At the r²SCAN, with a whole hole level, Mg2InSbN4 (space group Pmn21) (element: N, hole: whole) shows a first inflection point of the N K-edge with a full core hole of 397.5 eV, a position of the lowest-energy peak in the nitrogen K-edge X-ray absorption spectrum calculated with a full 1s core hole of 400.4 eV, a σ$_{abs}$ at the first N K-edge XAS peak (FCH) of 1.461 Mb and a photon energy of the most intense N 1s NEXAFS resonance with a full core hole of 400.4 eV.

According to r²SCAN, with a whole hole, Na3WN3 (space group Cc) (element: N, hole: whole) has a first inflection point of the N K-edge with a full core hole of 397.1 eV, a position of the lowest-energy peak in the nitrogen K-edge X-ray absorption spectrum calculated with a full 1s core hole of 400.0 eV, a σ$_{abs}$ at the first N K-edge XAS peak (FCH) of 1.714 Mb and a photon energy of the most intense N 1s NEXAFS resonance with a full core hole of 400.0 eV.